Computed values

According to M08-HX, ordered CdS<sub>0.8</sub>Se<sub>0.2</sub> (Cm, #8) has a calculated direct gap E<sub>g</sub>,dir of 4.005 eV.
According to DFT (r2SCAN), ZrSi<sub>4</sub>C<sub>5</sub> (P3m1, #156) has a cell volume per atom of 11.5 Å³/atom.
According to DFT (r2SCAN), Zn<sub>2</sub>Sn<sub>2</sub>S<sub>3</sub>Se (Cm, #8) (remark: doubtful: it relaxed to a cell whose proportions differ from the given one's by over 8%) has a static relative permittivity of 10.5.
At the GW (G0W0@PBEsol) level, Zn<sub>5</sub>S<sub>2</sub>SeTe<sub>2</sub> (R3m, #160) shows a calculated direct gap E<sub>g</sub>,dir of 1.199 eV.
According to DFT (PBEsol), the magnesium titanium oxide Mg<sub>2</sub>TiO<sub>4</sub> (C2/m, #12) has a calculated direct gap E<sub>g</sub>,dir of 2.740 eV.
At the WC level, the strontium lanthanum tin oxide SrLa<sub>2</sub>SnO<sub>6</sub> (R-3, #148) (uniaxially strained by -4.5% along [11-20], zero transverse strain) shows an energy difference ΔE with respect to the unstrained lattice of 21.65 meV per atom and a σ<sub>uniaxial</sub> (tensile > 0) of -10.02 GPa.
At the r2SCAN+rVV10 level, VSiW (I4mm, #107) shows a cell volume per atom of 13.7 Å³/atom.
At the DFT (PBEsol) level, LaAgAu3 (Imm2) (remark: doubtful: the cell and its end members may not have kept one structure) shows an E<sub>mix</sub> (ref. LaAu<sub>4</sub> and LaAg<sub>4</sub>, both I4/mmm) of -23.05 meV per atom.